Computed values

| Crystal | Space group | Functional | Remark | ΔE_mix vs. C2/m HfNb5N6 and C2/m HfTa5N6 [meV/atom] |
|---|---|---|---|---|
| HfTa2Nb3N6 | Cm, No. 8 | PBE | doubtful: the cell and its end members may not have kept one structure | -6.557 |